{"formula": "yttrium scandium nickel silicide (YSc2Ni4Si4)", "sg": "Immm, no. 71", "xc": "r2SCAN meta-GGA", "ε_2^inter(3 eV)": 15, "ε_2^inter(5 eV)": 8.7}